{"formula": "Cu/Pt(111) (single adatom, 3% biaxial tensile strain)", "xc": "GGA-PBEsol", "shortest adatom–Pt bond length at the saddle point of the hop with the lowest activation energy [Å]": 2.39, "height h at the TS of the most favorable hop, above the top atom of the clean surface [Å]": 1.74, "Bader charge in the transition state (TS) of the easiest hop [e]": 0.32, "adatom local spin magnetic moment, magnitude, by Hirshfeld analysis at the saddle of the minimum-barrier hop [μ_B]": 0.00}